{"formula": "monoclinic ZrO2", "sg": "P21/c", "case": "Sc on Zr's site next to Ta on Zr's site, charge -1, spin 1/2, about C1 symmetry, nucleus: Zr with 7 O at 2.06 to 2.26 Å, 3.47 Å from the atom with the most spin", "xc": "PBEsol on HSE06 geometries", "remark": "not checked against measurements", "quadrupolar coupling constant of ⁹¹Zr [MHz]": -22.8}
{"formula": "hafnium zirconium oxide (HfZrO4)", "sg": "No. 7", "case": "H(i)–Mg(Hf) center, polar orthorhombic phase, Hf and Zr in alternate (001) planes, charge 0, spin 1/2, about C1 symmetry, nucleus: Zr with 7 O at 2.02 to 2.28 Å, 2.27 Å from the atom with the most spin", "xc": "HSE06", "remark": "this charge is never the stable one", "quadrupolar coupling constant of ⁹¹Zr [MHz]": -34.9, "EFG asymmetry parameter η": 0.52, "Voronoi spin population of the atom [electrons]": -0.010, "site-projected net spin of s character (PAW sphere) [electrons]": -0.002, "atomic d spin population ρ_d (PAW sphere) [electrons]": -0.008}